DFT results

At the r²SCAN level, the recoil ejection of H from the surface of Si0.5Ge0.5(100), with OH on each dimer's Si and H on its Ge, on alternate sides of the row (kick along the outward normal to the H atom, which has 1 H-Ge bond to the surface and lies 0.64 Å below the highest atom, 1.22 nm² cell at 0 K) shows an interatomic distance in the H–Ge bond to the surface before momentum transfer of 1.55 angstrom and an initial Bader charge of the H recoil atom of -0.28 e.